When rhombohedral NiB₄ (R3̄m) is calculated with DFT-PBEsol, the C33 is 584.9 GPa, the C44 is 214.2 GPa, the ħω_p (directional average) is 5.724 eV, the ab-plane unscreened plasma frequency is 5.126 eV, the Drude ħω_p (c-axis component) is 6.763 eV and the ρ0λ averaged over transport directions is 10.95 10⁻¹⁶ Ω m². We ran DFT-PBEsol on rhombohedral TaV₂C₂ (R3̄m) and found that its C33 is 445.3 GPa, its C44 is 103.9 GPa, its ħω_p (directional average) is 4.612 eV, its ab-plane unscreened plasma frequency is 4.559 eV, its Drude ħω_p (c-axis component) is 4.715 eV and its ρ0λ averaged over transport directions is 10.26 10⁻¹⁶ Ω m². We ran BEEF-vdW on rhombohedral SiBiSe₃ (R3̄) and found that its C33 is 14.51 GPa, its C44 is 2.78 GPa and its Hill-averaged Poisson ratio is 0.293. When tetragonal BaZn₃Ga (I4mm) is calculated with DFT-PBEsol, the C33 is 69.20 GPa, the C44 is 28.48 GPa, the ħω_p (directional average) is 4.885 eV, the ab-plane unscreened plasma frequency is 4.838 eV, the Drude ħω_p (c-axis component) is 4.977 eV and the ρ0λ averaged over transport directions is 13.66 10⁻¹⁶ Ω m². We ran DFT-PBEsol on Hf4AgZnN2 (P-6m2) and found that its C33 is 251.0 GPa, its C44 is 31.19 GPa, its Hill-averaged Poisson ratio is 0.335, its polycrystalline P-wave velocity is 4.359 km/s, its shear sound speed (polycrystalline) is 2.171 km/s and its elastic Debye temperature θD is 291.0 K. When YRu2In2C (P4/mmm) is calculated with hybrid DFT (HSE06), the C33 is 186.6 GPa, the C44 is 71.28 GPa, the Hill-averaged Poisson ratio is 0.258, the polycrystalline P-wave velocity is 5.574 km/s, the shear sound speed (polycrystalline) is 3.186 km/s and the elastic Debye temperature θD is 406.3 K. We ran PBE0 on rhombohedral CsMgZnBO₃Br₂ (R3) and found that its C33 is 35.66 GPa, its C44 is 6.63 GPa, its Hill-averaged Poisson ratio is 0.329, its polycrystalline P-wave velocity is 4.027 km/s, its shear sound speed (polycrystalline) is 2.032 km/s and its elastic Debye temperature θD is 230.8 K. We ran DFT-PBEsol on Hf4AgSnN2 (P-6m2) and found that its C33 is 262.0 GPa, its C44 is 79.22 GPa, its Hill-averaged Poisson ratio is 0.293, its polycrystalline P-wave velocity is 4.616 km/s, its shear sound speed (polycrystalline) is 2.499 km/s and its elastic Debye temperature θD is 329.6 K.